Simulation summary

a shorted capacitor of tetragonal (P4mm) PbTiO3 (001) on SrO-ended SrRuO3(001) and under SrO-ended SrMoO3(001) (17 cation planes thick, ending in TiO2, cubic perovskite SrRuO3 and cubic perovskite SrMoO3 strained to fit the film, abrupt single-domain model, polarized away from the top interface, reached by spontaneous reversal from the opposite polarity, at the interface that the polarization points away from) was studied in r2SCAN+rVV10 (remark: not checked against measurements), where its interfacial Ti–Sr contact density (Ti in the film, Sr in the electrode) equals 26.6 per nm², its minimum distance between Ti in the film and Sr in the electrode equals 3.35 angstrom, its ⟨d⟩ of Ti(film)–Sr(electrode) contacts equals 3.35 angstrom, its interfacial Pb–Sr contact density (Pb in the film, Sr in the electrode) equals 6.6 per nm², its minimum distance between Pb in the film and Sr in the electrode equals 4.05 angstrom and its ⟨d⟩ of Pb(film)–Sr(electrode) contacts equals 4.05 angstrom. tetragonal BaTiO3 (001) (space group P4mm) grown on SrO-terminated SrRuO3(001) and capped by SrO-terminated SrVO3(001), in short circuit (17 cation planes thick, ending in TiO2, cubic perovskite SrRuO3 and cubic perovskite SrVO3 strained to fit the film, abrupt single-domain model, polarized away from the top interface, at the interface that the polarization points toward) was studied in r2SCAN+rVV10 (remark: not checked against measurements), where its interfacial Ti–Sr contact density (Ti in the film, Sr in the electrode) equals 25.4 per nm², its minimum distance between Ti in the film and Sr in the electrode equals 3.40 angstrom, its ⟨d⟩ of Ti(film)–Sr(electrode) contacts equals 3.40 angstrom, its interfacial Ba–Sr contact density (Ba in the film, Sr in the electrode) equals 6.4 per nm², its minimum distance between Ba in the film and Sr in the electrode equals 3.98 angstrom and its ⟨d⟩ of Ba(film)–Sr(electrode) contacts equals 3.98 angstrom.